HSE06 predicts that Zn15Hf16WO48 in P1 has a calculated band gap of 1.7 eV.